First-principles data

Task: estimate the SevenNet-l3i5+D3(BJ) (machine-learned potential) result for a neutral missing S atom (V_{S}) in AgAuS (P2₁/m) (36-atom cell, chemical potentials of the pure elements).
Answer: E_f 2.02 eV